{"formula": "bare W(110) versus amorphous SiO2 with 4.1 OH per nm²", "case": "initial uptake of (cyclopentadienyl)tris(dimethylamido)hafnium after the inhibitor 1,2,4-triazole (100 Pa; a full layer wherever it stays), precursor at 10 Pa", "xc": "transition-state theory on r2SCAN+rVV10 (no better than guessing on published processes)", "remark": "this method missed its lab check on sticking probabilities; first steps on ideal surfaces, not a film's selectivity; one patch of a glass that a learned potential made; the slab has a lower form; this approach missed its lab check on selectivity; uptake on W(110) is rough", "log10 of the uptake rate ratio of W(110) to SiO2 at 150 °C": -5.2, "log10 of the uptake rate ratio of W(110) to SiO2 at 250 °C": -6.3, "log10 of the uptake rate ratio of W(110) to SiO2 at 350 °C": -7.0}